Calculated properties

tetragonal ordered In₀.₅Al₀.₅Sb in P4̄m2, uniaxial strain ε = +0.8% along [001] by PBE -> lowest zone-center optical phonon frequency (negative if imaginary) 52.61 cm-1
Al2SiGeO7 in Cm by PBEsol -> lowest zone-center optical phonon frequency (negative if imaginary) -45.62 cm-1
tetragonal CoAgO₂ in P4/mmm by MACE-MPA-0 (machine-learned potential) (remark: not the ground state; doubtful: it relaxed to a cell whose proportions differ from the given one's by over 8%) -> lowest zone-center optical phonon frequency (negative if imaginary) 63.72 cm-1
Hg2SSe in P3m1, +2% uniaxial strain along [0001], other dimensions held by Stillinger-Weber (force field) -> lowest zone-center optical phonon frequency (negative if imaginary) 50.01 cm-1
LaYRh6Al4 in P6/mmm by rev-vdW-DF2 -> lowest zone-center optical phonon frequency (negative if imaginary) 18.64 cm-1
orthorhombic SnGe₂O₆ in C222 by SevenNet-0 (machine-learned potential) -> lowest zone-center optical phonon frequency (negative if imaginary) -116.5 cm-1
cubic RuS₂ in Pa3̄, lattice fixed to that of FeS₂ by PBEsol -> lowest zone-center optical phonon frequency (negative if imaginary) 207.5 cm-1
Ge3S2Te in P-3m1 by PET-MAD-S 1.6 (machine-learned potential) -> lowest zone-center optical phonon frequency (negative if imaginary) -138.7 cm-1
orthorhombic PdCaOS in Pmmm by MACE-MPA-0 (machine-learned potential) -> lowest zone-center optical phonon frequency (negative if imaginary) -183.1 cm-1
Li2PdH4 in I4/mmm, +1.5% biaxial strain in the (001) plane by PBE -> lowest zone-center optical phonon frequency (negative if imaginary) 192.3 cm-1, one-third of the trace of the high-frequency dielectric tensor 4.690
tetragonal ScSbO₄ in P4̄m2 by MACE-MPA-0 (machine-learned potential) -> lowest zone-center optical phonon frequency (negative if imaginary) -121.2 cm-1
trigonal AuInSb₂ in P3m1 by PBE -> lowest zone-center optical phonon frequency (negative if imaginary) 20.70 cm-1
tetragonal ordered AlP₀.₅Sb₀.₅ in P4̄m2 by PET-OMAD-S (machine-learned potential) -> lowest zone-center optical phonon frequency (negative if imaginary) 93.17 cm-1
orthorhombic WHfSi in Ima2 by PET-OMAD-S (machine-learned potential) -> lowest zone-center optical phonon frequency (negative if imaginary) 87.48 cm-1
WS2 in P63/mmc, -1% biaxial strain in the (0001) plane by GFN1-xTB (tight binding) -> lowest zone-center optical phonon frequency (negative if imaginary) 23.28 cm-1
Cu3Au-type Cu₃Pt by PET-OMAD-S (machine-learned potential) -> lowest zone-center optical phonon frequency (negative if imaginary) 134.4 cm-1